At the r2SCAN+U level, orthorhombic MnY3O6 [Cmc2_1, No. 36] shows a rms displacement along one axis at 298 K (Y) of 0.068 Å, a rms displacement along one axis at 298 K (Mn) of 0.073 Å and a rms displacement along one axis at 298 K (O) of 0.081 Å.
According to r2SCAN+U, BiMg2FeO6 [R3] has a rms displacement along one axis at 298 K (Bi) of 0.055 Å, a rms displacement along one axis at 298 K (Mg) of 0.072 Å, a rms displacement along one axis at 298 K (Fe) of 0.064 Å and a rms displacement along one axis at 298 K (O) of 0.072 Å.
At the DFT (r2SCAN) level, monoclinic lithium triniobate [P2_1/c, No. 14] shows a rms displacement along one axis at 298 K (Li) of 0.145 Å, a rms displacement along one axis at 298 K (Nb) of 0.068 Å and a rms displacement along one axis at 298 K (O) of 0.081 Å.
According to r2SCAN+U, quadruple perovskite Fe4Cu3LaO12 has a rms displacement along one axis at 298 K (La) of 0.061 Å, a rms displacement along one axis at 298 K (Cu) of 0.060 Å, a rms displacement along one axis at 298 K (Fe) of 0.062 Å and a rms displacement along one axis at 298 K (O) of 0.070 Å.
According to r2SCAN+rVV10, Ba2Pt [R-3m] has a rms displacement along one axis at 298 K (Ba) of 0.150 Å and a rms displacement along one axis at 298 K (Pt) of 0.153 Å.
According to DFT (r2SCAN), hexagonal chromium titanium aluminum carbide [P6_3/mmc, No. 194] has a rms displacement along one axis at 298 K (Ti) of 0.050 Å, a rms displacement along one axis at 298 K (Cr) of 0.055 Å, a rms displacement along one axis at 298 K (Al) of 0.075 Å and a rms displacement along one axis at 298 K (C) of 0.059 Å.
According to r2SCAN+U, triclinic MnZn2SbO6 [P1, No. 1] has a rms displacement along one axis at 298 K (Zn) of 0.083 Å, a rms displacement along one axis at 298 K (Mn) of 0.065 Å, a rms displacement along one axis at 298 K (Sb) of 0.056 Å and a rms displacement along one axis at 298 K (O) of 0.078 Å.
At the r2SCAN+U level, Co5SbO8 [C2/c] shows a rms displacement along one axis at 298 K (Co) of 0.072 Å, a rms displacement along one axis at 298 K (Sb) of 0.059 Å and a rms displacement along one axis at 298 K (O) of 0.075 Å.